Calculated properties

GGA-PBEsol predicts that Li substituting for Au in Mn2AuC (space group R-3m) (14.3% Li) has an average DOS within approximately ±0.4 eV of the Fermi level of 0.718 states/eV per atom, a spin polarization ratio near the Fermi energy of -3.23 %, a net spin magnetisation per cell of 31.78 μ_B and a maximum atom-resolved spin moment of 2.214 μ_B.
r2SCAN+SOC gives a neutral Zr vacancy (VZr) (next to 5 Te and 8 Zr) in Zr2Te (space group C2/m) (36-atom supercell) an average DOS within approximately ±0.4 eV of the Fermi level of 0.737 states/eV per atom.
TASK gives CrSn2 (space group Fddd) (remark: not the ground state) an average DOS within approximately ±0.4 eV of the Fermi level of 0.475 states/eV per atom, a spin polarization ratio near the Fermi energy of 9.41 % and a maximum atom-resolved spin moment of 3.888 μ_B.
optB88-vdW predicts that CoAu2Sn4 (space group P-1) has an average DOS within approximately ±0.4 eV of the Fermi level of 0.522 states/eV per atom.
HSE predicts that a Zn atom occupying an In lattice site (ZnIn) (12-fold site) in YAgIn5 (space group P4/mmm) (substituted fraction x = 1/20) has an average DOS within approximately ±0.4 eV of the Fermi level of 0.356 states/eV per atom.
GGA-PBEsol gives MgSc6Cu5 (space group Cmmm) an average DOS within approximately ±0.4 eV of the Fermi level of 0.885 states/eV per atom, a polycrystalline shear modulus in the Voigt-Reuss-Hill approximation of 36.18 GPa, a VRH Young's modulus of 95.28 GPa, a Poisson's ratio (Hill) of 0.317, an isotropic aggregate V_P of 5.256 km/s and a shear sound speed (polycrystalline) of 2.723 km/s.
HSE gives a neutral In vacancy (Vac_In) in V6PtIn (space group Pm-3) (32-atom supercell) an average DOS within approximately ±0.4 eV of the Fermi level of 0.810 states/eV per atom.
GGA-PBEsol gives a neutral O interstitial in Hf4FePt (space group P4/mcc) (24-atom cell) an average DOS within approximately ±0.4 eV of the Fermi level of 0.988 states/eV per atom.
r2SCAN+SOC gives a W atom occupying a Ta lattice site (WTa) in TaNi6Ga (space group P4/mmm) (substituted fraction x = 1/4) (remark: doubtful: the average over energy may be far from the value at the Fermi level itself, and can even change the other way) an average DOS within approximately ±0.4 eV of the Fermi level of 0.425 states/eV per atom.
r2SCAN+rVV10+SOC predicts that a neutral Pt vacancy (site 3 of 4) in Pt9AlSn2 (space group P4/mmm) (24-atom cell) has an average DOS within approximately ±0.4 eV of the Fermi level of 0.416 states/eV per atom.
r²SCAN gives a neutral S vacancy (5-fold site) in FeCo8S8 (space group Fm-3m) (34-atom cell) (remark: doubtful: the cell isn't fully relaxed) an average DOS within approximately ±0.4 eV of the Fermi level of 0.473 states/eV per atom, a spin polarization ratio near the Fermi energy of -11.83 %, a net spin magnetisation per cell of 5.454 μ_B and a maximum atom-resolved spin moment of 1.538 μ_B.
GGA-PBEsol gives famatinite Cu3SbS4 an average DOS within approximately ±0.4 eV of the Fermi level of 0.327 states/eV per atom.
HSE predicts that a neutral Zr vacancy (VZr) (site 1 of 2) in Zr2TaWC4 (space group P2/m) (32-atom supercell) has an average DOS within approximately ±0.4 eV of the Fermi level of 0.215 states/eV per atom.
GGA-PBEsol gives a Si atom occupying an As lattice site (Si_As) (site 2 of 3) in La2VRh3As4 (space group C222) (substituted fraction x = 1/12) (remark: doubtful: it relaxed to a cell whose proportions differ from the given one's by over 8%) an average DOS within approximately ±0.4 eV of the Fermi level of 0.569 states/eV per atom, a spin polarization ratio near the Fermi energy of 15.77 %, a net spin magnetisation per cell of 4.796 μ_B and a maximum atom-resolved spin moment of 1.514 μ_B.
r2SCAN+SOC gives a B atom occupying a C lattice site (BC) (next to 3 Mo and 3 Ta) in Ta2Mo5C3N4 (space group P-6m2) (11.1% B doping) an average DOS within approximately ±0.4 eV of the Fermi level of 0.424 states/eV per atom.
GGA-PBEsol predicts that Mg2ZrFeRh4 (space group P4/mmm) has an average DOS within approximately ±0.4 eV of the Fermi level of 0.383 states/eV per atom, a spin polarization ratio near the Fermi energy of -8.42 % and a maximum atom-resolved spin moment of 3.147 μ_B.
LDA+SOC gives In substituting for Sn in SnGe4 (space group I41/a) (1 in 6) an average DOS within approximately ±0.4 eV of the Fermi level of 0.153 states/eV per atom.
r2SCAN+rVV10 gives Mg substituting for Cu (next to 4 Al and 4 Cu) in beta1-Cu3Al (space group Fm-3m) (1 in 24) an average DOS within approximately ±0.4 eV of the Fermi level of 0.265 states/eV per atom.
HSE predicts that Y3RhAl3Ge2 (space group P-62m) has an average DOS within approximately ±0.4 eV of the Fermi level of 0.225 states/eV per atom.
GGA-PBEsol gives a S atom occupying a P lattice site (SP) in ordered InP0.5Sb0.5 (space group P3m1) (substituted fraction x = 1/9) an average DOS within approximately ±0.4 eV of the Fermi level of 0.142 states/eV per atom.
GGA-PBEsol predicts that an Au atom occupying a Cu lattice site (Au_Cu) (4-fold site) in α-copper(II) orthovanadate (substituted fraction x = 1/6) has an average DOS within approximately ±0.4 eV of the Fermi level of 0.270 states/eV per atom, a spin polarization ratio near the Fermi energy of -53.08 %, a net spin magnetisation per cell of 3.995 μ_B and a maximum atom-resolved spin moment of 0.502 μ_B.
r²SCAN predicts that Ir3B2 (space group Fdd2) has an average DOS within approximately ±0.4 eV of the Fermi level of 0.532 states/eV per atom.
WC gives ZrMn6AlSn5 (space group P-6m2) an average DOS within approximately ±0.4 eV of the Fermi level of 0.594 states/eV per atom, a spin polarization ratio near the Fermi energy of 3.85 % and a maximum atom-resolved spin moment of 2.274 μ_B.
GGA-PBEsol predicts that TaMo3Se6Te2 (space group P3m1) has an average DOS within approximately ±0.4 eV of the Fermi level of 0.275 states/eV per atom and a maximum atom-resolved spin moment of 0.000 μ_B.